First-principles data

At the rev-vdW-DF2 level, SiBr2_ads → SiBr_ads + Br_ads on silicon-terminated Mo3Si(110) (remark: this method missed its lab check) shows a forward activation barrier from the adsorbed reactant of 0.26 eV and an energy of the activated complex relative to the reactant in the gas phase of -2.26 eV.
According to r2SCAN + Boltzmann transport with a constant mean free path, Ag4Sc (I4/m, No. 87) (r2SCAN-relaxed structure) (remark: not checked against measurements) has a transverse ordinary magnetoresistance Δρ/ρ0 (three-axis mean, B × mean free path = 100 T·nm) of 1.2 %, a transverse ordinary magnetoresistance Δρ/ρ0 (three-axis mean, B × mean free path = 1000 T·nm) of 31 %, an orbital Δρ/ρ (B ∥ I, three-axis average, Bℓ = 100 T nm) of 0.74 % and an orbital Δρ/ρ (B ∥ I, three-axis average, Bℓ = 1000 T nm) of 16 %.
At the HSE06 hybrid DFT level, H_i defect in amorphous In-Ga-Zn oxide, cation ratio In:Ga:Zn = 2:1:2 (mean over 6 sites with 1×In + 1×Zn around each) (remark: a learned potential made the glass; not checked against measurements; in r2SCAN it would probably ionise first at some sites) shows a lowest single-jump barrier, M–H → M′–H, charge -1 of 0.81 eV.
According to HSE06 ΔSCF on r2SCAN+rVV10 geometries, a C atom (bonded to N and 2 C) of intact adsorbed aniline on hydroxylated (0001) surface of wurtzite ZnO with 5.6 bridging OH groups per nm² (coverage 0.92 × 10¹⁴ cm⁻²) (remark: not checked against measurements; the slab has an unscreened polarization field; a bond of the surface opens) has a C 1s binding energy minus that of C attached to N and 2 C in gas-phase C₆H₅NH₂ of -1.48 eV.
At the r2SCAN+rVV10 level, P42/nmc tetragonal ZrO2, Mg on 6.25% of cation sites, compensating O vacancies on 3.12% of O sites (0% biaxial strain relative to the polar phase's (001) plane, lowest-energy orientation for this phase, one Zr30Mg2O62 SQS cell) (remark: this method missed its lab check; the tetragonal cell is distorted, and is tetragonal only on average) shows a ⟨ε^S⟩, static relative permittivity of 37.3, a static ε^S33 in the film frame, with the fourfold axis in the film plane of 43.1, a smallest principal component of the clamped static dielectric tensor of 20.4, an intermediate principal low-frequency dielectric constant at constant strain, ionic plus electronic of 42.7 and a largest principal static relative permittivity ε^S of 48.8.
At the r2SCAN+rVV10//rev-vdW-DF2 level, Ta(CH3)Cl2_ads → Ta(CH3)Cl_ads + Cl_ads on silicon-terminated TaSi2(10-12) (remark: the same calculation in rev-vdW-DF2 missed its lab check; the surface itself rearranges) shows a forward activation barrier from the adsorbed reactant of 0.63 eV.
According to rev-vdW-DF2//r2SCAN+rVV10, CoCp2 adsorbed on α-cristobalite SiO2(101) with 4.9 Si-CH3 per nm² (non-dissociative adsorption, θ = 0.61 nm⁻²) (remark: not checked against measurements) has an Ead (negative values indicate attraction to the surface) of -0.45 eV.
At the r2SCAN meta-GGA level, vacancy on the Si sublattice at the C core of the 30° Shockley partial in the basal plane of SiC (P6_3mc, No. 186) (4H polytype, Burgers vector 1/3⟨1-100⟩, line along ⟨11-20⟩, glide plane (0001), core structure: glide set, with its core atoms paired along the line, one defect per 12.3 Å of line) (remark: not checked against measurements; a neighbour fills the vacancy at the core or in the bulk) shows a +1/0 charge-state transition energy at the dislocation core, referenced to the bulk valence band edge of 0.99 eV, a 0/-1 charge-state transition energy at the dislocation core, referenced to the bulk valence band edge of 1.66 eV, an ε(+2/+1) − E_VBM in the bulk of 0.93 eV, an ε(+1/-1) − E_VBM in the bulk of 1.42 eV, an ε(-1/-2) − E_VBM in the bulk of 2.01 eV and an ε(-2/-3) − E_VBM in the bulk of 2.33 eV.